First-principles data

AlGaLi2O4 in C2/m; GGA-PBEsol; lowest optical phonon frequency at Γ (imaginary shown as negative): 227.3 cm^-1; average ε∞: 3.420; polarization-averaged long-wavelength refractive index: 1.849
Ga4In3P7 in R3m, (0001) plane strained biaxially by -4.5%; PET-OMat-S (machine-learned potential); elastic strain energy: 46.65 meV per atom; mean in-plane stress σ∥ (positive = tensile): -7.591 GPa
tetragonal TlSe in I4/mcm; GGA-PBE; shear modulus (VRH average): 8.96 GPa; Hill-averaged Young's modulus: 23.60 GPa; C11: 31.95 GPa; C12: 14.72 GPa; C13: 11.41 GPa
CoNiSi4 in P4/mmm; SevenNet-0 (machine-learned potential); atomic volume: 13.1 Å3/atom
ZnCl2 in R-3m; r2SCAN+D3(BJ)-ATM; calculated Eg (direct): 5.096 eV
Mo2W2Se3STe4, 2D slab; HSE06@PBE (remark: doubtful); VBM depth below vacuum: 5.64 eV
Cd6S4SeTe in P3m1; r²SCAN; atomic volume: 27.4 Å3/atom
In2Sc2YN5 in R3m, uniaxial strain ∥ [11-20]: +1.5%; r²SCAN (remark: doubtful); average electron effective mass: 0.58 m_0
GeSn3O4, sheet; HSE06@PBE; calculated Eg (direct): 3.592 eV
ScMn2O5 in Cmcm; PBE+U; a: 3.973 Å; cell length b: 9.834 Å; unit cell dimension c: 9.857 Å
Pd4S in P-421c; GGA-PBEsol; atomic volume: 14.5 Å3/atom
Hf2LaNaO6 in Amm2, P = 2 GPa; HSE06@PBE; calculated energy band gap: 5.61 eV